With DD-PBE0 on HSE06 geometries, we obtain for a Fe_Mg center in magnesium monoxide (Fm-3m) (charge -1, spin 3/2, about D2h symmetry, nucleus: O with 5 Mg at 2.00 to 2.08 Å and 1 Fe at 2.23 Å, 2.23 Å from the atom with the most spin, mean of 4 alike) a ¹⁷O isotropic hyperfine coupling constant of -10.8 MHz, a uniaxial hyperfine constant b of the oxygen-17 nucleus (A∥ = a + 2b) of -1.66 MHz and a spin density integrated over the atom's Voronoi cell of 0.021 electrons.
Calculations on a Fe_C center in 4H-carborundum (4H polytype, quasi-cubic (k) C site, charge +1, 1 unpaired electron, Fe relaxed off the site, like an interstitial beside a vacancy, no free-carrier scattering, 1e20 defects/cm³) with HSE06 (partly with r²SCAN force constants) + T-matrix and Boltzmann transport (remark: the same calculation in r2SCAN missed its lab check on dopants that give free carriers; the defect's scattering is probably a little low; leaves out scattering by the defect's spin or reorientation; may not be converged in the phonon mesh; from a small supercell, whose images affect the defect strongly) yield an in-plane (⊥ c) lattice thermal conductivity at 300 K of 160 W/(m K) and a κ_ph(300 K) along c of 146 W/(m K).
With PBEsol on r²SCAN geometries, we obtain for N on O's site (2.0 Å into the amorphous ZrO2 from the electrode's outer plane; nearest its centre are N at 0.0 Å, Ti at 1.8 Å and Zr at 2.1 Å) in a stack of a-ZrO2 between two TiN(001) contacts (5.2 extra O/nm²) (remark: atoms' shifts narrowly missed their lab check; one small model of the interface) a defect-induced initial-state N 1s CLS of a single atom at 2.9 Å from the centre of the defect of -0.07 eV, a defect-induced initial-state O 1s CLS of a single atom at 3.0 Å from the centre of the defect of -0.04 eV, an average initial-state N 1s BE shift due to the defect for 2 atoms 3.0 Å from its center of -0.10 eV, a defect-induced initial-state O 1s CLS of a single atom at 3.1 Å from the centre of the defect of -0.03 eV, a defect-induced initial-state N 1s CLS of a single atom at 3.1 Å from the centre of the defect of -0.13 eV and a defect-induced initial-state O 1s CLS of a single atom at 3.2 Å from the centre of the defect of -0.03 eV.
Calculations on an O atom (neighbours In at 2.08 Å (which has 5 O), In at 2.18 Å (6 O), In at 2.18 Å (6 O), In at 2.25 Å (6 O)) in amorphous ternary oxide containing indium and gallium in a mole ratio of 2 to 1 (defect-free, quenched sample 4) with r²SCAN (remark: not checked against measurements; a learned potential made the glass) yield an initial-state O 1s core-level binding energy shift relative to the O average in the defect-free film of 0.45 eV.
Calculations on a Zn atom (bonded to 4 O at 1.96 to 2.07 Å; 2.4 Å from the defect's centre; 6.9 Å into the amorphous InGaZnO4 from the interface) at an O vacancy with added F (charge +1; 6.0 Å into the amorphous InGaZnO4 from the interface) in a stack of bilayer of a-Al2O3 on top of a-InGaZnO4 with r²SCAN ΔSCF on HSE06 geometries (remark: atoms' shifts narrowly missed their lab check; one small model of the interface; includes a wider rearrangement of the stack) yield a Zn 2p BE shift vs. the same atom without the defect of 0.22 eV.
With B3LYP-D4/C-PCM, we obtain for the first transition state in the aqueous cleavage of the B-O bond of B(OH)2-OSi(OH)3 (a cluster model of borosilicate glass) by water (1 further explicit water, in pure water, associative path; at this point: B-O forms) a B–O(leaving group) distance of 1.408 Å, an imaginary frequency magnitude of 202 cm-1, a length of the forming B–O bond of 1.932 Å and a ∠(incoming group···central atom–leaving group) of 101 deg.
With HSE, we obtain for V_O in a-In-Ga-Zn-O (In:Ga:Zn = 3:1:2) (mean over 3 sites with 2 In + 1 Ga + 1 Zn around the O site, Fermi level at the conduction band minimum, against ½O2) (remark: a learned potential made the glass; not checked against measurements) a formation energy in charge state +2 of 2.49 eV.
Calculations on the band of the antisymmetric C-H stretch of CH2 bonded to C and N (one mode per cell) at the reacting site after the step O-H* + Hf(NEt2)4 → O-Hf(NEt2)3* + HNEt2 on SiO2(101) (α-cristobalite, 4.9 single silanols/nm²) (1.6 nm² cell) with rev-vdW-DF2 (remark: such values missed their lab check in r2SCAN+rVV10; the product may have lower forms) yield a ν̃_harm of 2961 cm-1.